Calculated properties

MgZnO2 (P4/mmm), Sb substituting for Mg, 1 in 8; PBEsol; substitutional energy: 6.8 eV
tetragonal Ru3IrNi2Al6 (P4mm), zinc substitutional on nickel (site 2 of 2), 1/4 substitution; PBE (remark: doubtful: it includes the strain energy of another functional's geometry); substitutional energy: 1.1 eV
wurtzite indium monophosphide (P6_3mc), germanium substitutional on indium, 1/18 substitution; SevenNet-l3i5 (machine-learned potential); substitutional energy: 0.4 eV
trigonal TaMoS2Se2 (P3m1), chlorine substitutional on selenium (next to 3 Mo), 1/8 substitution; PET-OMat-S (machine-learned potential) (remark: doubtful: it includes the strain energy of another functional's geometry); substitutional energy: 0.3 eV
tetragonal ordered Zr0.75Ti0.25N (P4/mmm), hafnium substitutional on zirconium (site 1 of 2), +0.75% (001) epitaxial strain, dopant fraction 1/12; PBE (remark: doubtful); substitutional energy: 0.1 eV
1T-titanium(IV) selenide (P-3m1), tantalum substitutional on titanium, -3.6% (0001) epitaxial strain, dopant fraction 1/9; PBE+D3(BJ); substitutional energy: 0.9 eV
α-Ta2C (P-3m1), O substituting for C, 1 in 9; r²SCAN; substitutional energy: -1.2 eV
trigonal SnGeSi (P3m1), aluminum substitutional on germanium (next to 3 Ge and 1 Sn), 1/8 substitution; PBEsol; substitutional energy: 0.2 eV
hexagonal MoSeTe (P-6m2), arsenic substitutional on selenium, 1/8 substitution; LDA; substitutional energy: 1.1 eV
cubic rhenium(VI) oxide, tungsten substitutional on rhenium, 1/8 substitution; r2SCAN+SOC (remark: doubtful: it includes the strain energy of another functional's geometry); substitutional energy: -2.2 eV
beta-trisilicon tetranitride, germanium substitutional on silicon, 1/12 substitution; MACE-MPA-0 (machine-learned potential); substitutional energy: 2.5 eV
triclinic ordered Ge0.4Si0.6 (P-1), antimony substitutional on silicon (next to 3 Ge and 1 Si), 1/18 substitution; optB88-vdW (remark: doubtful: it includes the strain energy of another functional's geometry); substitutional energy: 1.1 eV
rhombohedral Ga6As5Sb (R3), silicon substitutional on gallium (site 3 of 4), 1/12 substitution; r2SCAN+D3(BJ) (remark: doubtful: it includes the strain energy of another functional's geometry); substitutional energy: 1.8 eV
tetragonal B2S2Te (I4_1md), germanium substitutional on boron, 1/12 substitution; PBE+D3(BJ) (remark: doubtful: it includes the strain energy of another functional's geometry); substitutional energy: 1.5 eV
tetragonal niobium monophosphide (I4_1md), selenium substitutional on phosphorus, -2% (001) epitaxial strain, dopant fraction 1/18; LDA (remark: doubtful: it includes the strain energy of another functional's geometry); substitutional energy: 0.4 eV
monoclinic SnSi2O6 (C2), vanadium substitutional on tin, 1/4 substitution; r²SCAN (remark: doubtful: it includes the strain energy of another functional's geometry); substitutional energy: -2.7 eV
GeBi2S2Te2, chlorine substitutional on sulfur (6-fold site) in a sheet, 1/8 substitution; PBE (remark: doubtful: it includes the strain energy of another functional's geometry); substitutional energy: -0.1 eV
anatase hafnium(IV) oxide, niobium substitutional on hafnium, -0.5% (001) epitaxial strain, dopant fraction 1/10; PBEsol (remark: doubtful); substitutional energy: 3.8 eV
Pb3S2Se (I4/mmm), Cl substituting for S, 1 in 10; SevenNet-l3i5 (machine-learned potential); substitutional energy: -0.8 eV
defect chalcopyrite cadmium indium telluride (I-4), antimony substitutional on cadmium, 1/5 substitution; PBEsol (remark: doubtful); substitutional energy: 2.0 eV
rhombohedral Sb3AsSe3 (R3m), tin substitutional on arsenic, 1/4 substitution; PET-OMat-S (machine-learned potential); substitutional energy: -0.3 eV
trigonal SnSi2Ge3 (P3m1), gallium substitutional on silicon (site 2 of 2), 1/8 substitution; PBE; substitutional energy: -0.2 eV
tetragonal Zr2Ga (I4/mcm), silicon substitutional on gallium, 1/8 substitution; PBEsol; substitutional energy: -1.1 eV
rhombohedral TlAlPAs (R3m), titanium substitutional on thallium (next to 1 As and 3 P), 1/8 substitution; LDA (remark: doubtful: it includes the strain energy of another functional's geometry); substitutional energy: -1.0 eV